Computed values

With optB88-vdW, we obtain for cubic ordered Hf0.75Ti0.25N in Pm-3m, no. 221 an electronic DOS in a window of about ±0.2 eV centered on the Fermi energy of 0.394 states/eV per atom.
Calculations on nisbite (NiSb2) (biaxially strained by -0.8% in the (010) plane) with r2SCAN meta-GGA yield an electronic DOS in a window of about ±0.2 eV centered on the Fermi energy of 0.385 states/eV per atom, an E_strained − E_unstrained of 1.689 meV atom⁻¹ and a mean biaxial stress (tension positive) of -1.641 GPa.
Calculations on monoclinic ordered W0.5Mo0.5 in P2_1/m, no. 11 with DFT-LDA yield an electronic DOS in a window of about ±0.2 eV centered on the Fermi energy of 0.538 states/eV per atom and an average vF of 7.509 10⁵ m/s.
Calculations on monoclinic Pt3CoGeSi3 in Pm, no. 6 (uniaxial strain ∥ [100]: -1.5%) with DFT (PBE) yield an electronic DOS in a window of about ±0.2 eV centered on the Fermi energy of 0.309 states/eV per atom, an E_strained − E_unstrained of 1.977 meV atom⁻¹ and a σ_uniaxial (tensile > 0) of -2.918 GPa.